Crystal & Space group & Case & Method & ∫(ρ↑ − ρ↓) dV over the atom's Voronoi cell [electrons] \\
\hline
4H-SiC & P63mc & Al on Si's site next to Si on C's site, 4H polytype, charge 0, spin 1/2, on the quasi-cubic site of C and the quasi-cubic site of Si, about C3v symmetry, nucleus: Si with 4 C at 1.87 to 1.92 Å, 4.73 Å from the atom with the most spin, mean of 3 alike & PBEsol on HSE06 geometries & 0.015 \\
monoclinic HfO$_{2}$ & - & hafnium-site zirconium adjacent to hafnium-site tantalum (ZrHf–TaHf), charge 0, spin 1/2, about C1 symmetry, nucleus: Hf with 7 O at 2.04 to 2.26 Å, 3.29 Å from the atom with the most spin & PBEsol on HSE06 geometries & 0.002 \\